Simulation summary

Pd2GaS3 (Cm)
functional: r2SCAN
electronic density of states near the Fermi level (within about 0.4 eV): 0.300 states/eV per atom

Al2W3Ti3 (R32), (10-10) face, 8.2 Å thick
functional: r2SCAN+SOC
WF: 4.02 eV

AgLi2NaI4 (I-42m), (100) face, 13.2 Å thick
functional: r2SCAN
remark: doubtful: it includes the strain energy of another functional's geometry
surface energy per unit area: 0.32 J/m²

La2Au3AgAl4 (P-4m2)
functional: r2SCAN+SOC
theoretical E_g: 0.00 eV